{"compound": "Al2Y5O2", "space_group": "Imma, no. 74", "method": "DFT (PBEsol)", "calculated density [g cm⁻³]": 4.42, "energy relative to competing phases [meV per atom]": 122, "N(EF) [per eV per atom]": 0.50}
{"compound": "OsCaSi2", "space_group": "P21/m, no. 11", "method": "DFT (r2SCAN)", "calculated density [g cm⁻³]": 6.53, "energy relative to competing phases [meV per atom]": 6, "cohesive energy (E_coh) [eV per atom]": 5.47, "N(EF) [per eV per atom]": 0.38}
{"compound": "niobium pentoxide", "space_group": "Pmmn, no. 59", "method": "DFT (r2SCAN)", "calculated density [g cm⁻³]": 4.49, "energy relative to competing phases [meV per atom]": 9, "cohesive energy (E_coh) [eV per atom]": 6.75, "experimental value": "Nb2O5 (phase not stated): density 4.47 g/cm³, cohesive energy 6.79 eV per atom"}
{"compound": "lithium tungstate", "space_group": "Fd-3m, no. 227", "method": "r2SCAN+U", "calculated density [g cm⁻³]": 5.76, "energy relative to competing phases [meV per atom]": 20}